Computed values

HgMg5STe5 (No. 8) / PET-OMat-S (machine-learned potential) / lowest q = 0 optical phonon frequency ν_opt (minus sign if imaginary) 24.13 cm^-1
boron monoarsenide (No. 194), (0001)-plane biaxial strain: -0.5% / rev-vdW-DF2 / lowest q = 0 optical phonon frequency ν_opt (minus sign if imaginary) 25.77 cm^-1
ordered Ge0.25Si0.75 (No. 156) / PBEsol / lowest q = 0 optical phonon frequency ν_opt (minus sign if imaginary) 80.54 cm^-1
Hf2ScKO6 (No. 38) / SevenNet-0 (machine-learned potential) / lowest q = 0 optical phonon frequency ν_opt (minus sign if imaginary) -43.84 cm^-1